DFT (PBEsol) run on diffusive transport of tantalum along the Σ3[11̄0](111) symmetric tilt GB in molybdenum (bcc) (remark: the same calculation in r2SCAN missed its lab check) finished: ΔE_seg (reference: most stable solute site in bulk Mo, negative = segregation favored) = 0.04 eV